Computed values

r2SCAN predicts that Ga2GeSe (101) (space group I-42d) (half a plane of Ga termination above Se) has an outer atoms move out from slab middle (Ga) of -0.60 Å. r2SCAN gives tetragonal Rh2CoSb (112) (Rh2CoSb termination above Rh2CoSb) an outer atoms move out from slab middle (Rh) of -0.15 Å, an outer atoms move out from slab middle (Sb) of 0.15 Å and an outer atoms move out from slab middle (Co) of 0.01 Å. r2SCAN predicts that pyrite-type platinum diantimonide (100) (space group Pa-3) (Sb termination above Pt) has an outer atoms move out from slab middle (Sb) of -0.13 Å. r2SCAN gives HfGeS (001) (space group P4/nmm) (S termination above Hf) an outer atoms move out from slab middle (S) of 0.09 Å. r2SCAN predicts that HfNb2C3 (0001) (space group P-3m1) (half a plane of Hf termination above C) has an outer atoms move out from slab middle (Hf) of -0.25 Å. r2SCAN+rVV10 predicts that the (100) surface of Gd3MnI3 (space group P21/m) (ending in I over I and Gd) has an outer atoms move out from slab middle (I) of 0.11 Å. r2SCAN gives the (100) surface of Ca2CuFeO3S (space group P4/nmm) (ending in Ca2CuFeO3S over Ca2CuFeO3S) an outer atoms move out from slab middle (Cu) of -0.34 Å, an outer atoms move out from slab middle (Fe) of -0.03 Å and an outer atoms move out from slab middle (S) of 0.14 Å. r2SCAN predicts that HgBeSe2 (110) (space group I-42d) (Se termination above HgBe) has an outer atoms move out from slab middle (Se) of 0.14 Å. r2SCAN gives Cs5Cd2Tl11 (010) (space group Amm2) (half a plane of Cs termination above half a plane of Cs and 2 Tl) an outer atoms move out from slab middle (Cs) of -0.02 Å. r2SCAN+rVV10 gives SrLaCuSe3 (001) (space group Cmcm) (half a plane of SrCuSe termination above Se) an outer atoms move out from slab middle (Cu) of -0.35 Å, an outer atoms move out from slab middle (Sr) of -0.83 Å and an outer atoms move out from slab middle (Se) of 0.08 Å. r2SCAN gives BaOs2P2 (001) (space group I4/mmm) (half a plane of Ba termination above P) an outer atoms move out from slab middle (Ba) of -0.36 Å. r2SCAN gives La2Mo2O7 (001) (space group Pnnm) (La2Mo2O7 termination above La2Mo2O7) an outer atoms move out from slab middle (La) of -0.14 Å and an outer atoms move out from slab middle (Mo) of -0.12 Å. r2SCAN predicts that Sc6PTe3Se2 (10-1) (space group C2/m) (Sc termination above 2 Sc) has an outer atoms move out from slab middle (Sc) of -0.46 Å. r2SCAN predicts that the (100) surface of FeSi (space group Pm-3m) (ending in half a plane of Si over Fe) has an outer atoms move out from slab middle (Si) of -0.25 Å. r2SCAN predicts that Cr3N2 (01-12) (space group R-3c) (half a plane of Cr termination above N) has an outer atoms move out from slab middle (Cr) of -0.22 Å. r2SCAN predicts that B-vanadium pentoxide (100) (O termination above V) has an outer atoms move out from slab middle (O) of 0.38 Å. r2SCAN gives the (010) surface of TiSn3O8 (space group Immm) (ending in 2 O over TiSn3O4) an outer atoms move out from slab middle (O) of 0.05 Å. r2SCAN predicts that Ti3GeN (130) (space group Cmcm) (Ge termination above 3 Ti) has an outer atoms move out from slab middle (Ge) of 0.15 Å. r2SCAN predicts that Sr3GaN3 (10-10) (space group P63/m) (Sr termination above N and Sr) has an outer atoms move out from slab middle (Sr) of -0.05 Å. r2SCAN gives Nb2O3F3 (10-11) (space group R-3m) (half a plane of OF2 termination above Nb) an outer atoms move out from slab middle (O) of -0.18 Å. r2SCAN+rVV10 gives rocksalt manganese telluride (100) (MnTe termination above MnTe) an outer atoms move out from slab middle (Te) of 0.15 Å and an outer atoms move out from slab middle (Mn) of -0.20 Å. r2SCAN predicts that Ca3SiN3F (021) (space group C2/c) (half a plane of Ca2N2 termination above Ca) has an outer atoms move out from slab middle (N) of -0.01 Å and an outer atoms move out from slab middle (Ca) of -0.01 Å. r2SCAN gives MgTiCo4 (110) (space group F-43m) (half a plane of Co termination above MgTiCo2) an outer atoms move out from slab middle (Co) of -0.12 Å. r2SCAN gives the (100) surface of MgO2 (space group Pa-3) (ending in O over Mg) an outer atoms move out from slab middle (O) of -0.02 Å.